First-principles data

low-density a-InGaZnO4 (ρ = 5.24 g/cm³), Ga atom (bonded to 4 O at 1.82 to 1.86 Å), melt-quench model no. 7, without defects | r²SCAN with semicore states (remark: such values missed their lab check; a learned potential made the glass) | quadrupole coupling C_Q of ⁷¹Ga: -15.2 MHz